Computed values

Nb8TaW3 [C2/m] | SevenNet-l3i5 (machine-learned potential) | B_0: 202 GPa
InGa2Al2As5 [Imm2] | PET-OMAD-S (machine-learned potential) | B_0: 62 GPa
La2PSe [R-3m] | PET-OMAD-S (machine-learned potential) | B_0: 68 GPa
BaNi3O4 [Cmmm] | MACE-MPA-0 (machine-learned potential) (remark: doubtful: it relaxed to a cell whose proportions differ from the given one's by over 8%) | B_0: 68 GPa
TaIrNi [Imm2] | SevenNet-0 (machine-learned potential) (remark: doubtful: it relaxed to a cell whose proportions differ from the given one's by over 8%) | B_0: 210 GPa
Ba2Ga4Te3Se5 [Pm] | PBEsol | B_0: 28 GPa
LaZnSi [P4/nmm] | PBEsol | B_0: 56 GPa
SrAgI6 [P-1] | PET-OMAD-S (machine-learned potential) | B_0: 9 GPa
SrHfNiAs2 [I-4m2] | PBEsol | B_0: 71 GPa
CoB [Cmcm] | PET-OMAD-S (machine-learned potential) | B_0: 308 GPa
Mo5Pt [Cmmm] | r2SCAN | B_0: 273 GPa
HgZn7S6Te2 [P3m1] | Stillinger-Weber (force field) | B_0: 101 GPa
Zr2AgAs4 [P-4m2] | PBEsol | B_0: 109 GPa
LaYMo2N6 [Pm] | PET-OMAD-S (machine-learned potential) (remark: doubtful: the cell is unstable against strain in DFT) | B_0: 105 GPa
Mg6TlGaN [F-43m] | optPBE-vdW | B_0: 50 GPa
ZrCuAg [I4mm] | PBEsol | B_0: 135 GPa
Ta2Nb3W [R-3m] | HSE06 | B_0: 217 GPa
Al4P3As [P3m1] | PBEsol+D3(BJ) | B_0: 87 GPa
Mo2Al [P-3m1] | PBEsol | B_0: 218 GPa
Al3PNSb [P3m1] | PET-OMAD-S (machine-learned potential) | B_0: 73 GPa
La2Te3 [R-3c] | PBEsol | B_0: 41 GPa
Ti2Zr4B3C [C2] | PBEsol | B_0: 145 GPa
TaNb4N5 [P-6m2] | PBEsol | B_0: 343 GPa
La2Au4Zn2GaSn [C222] | MACE-MPA-0 (machine-learned potential) | B_0: 79 GPa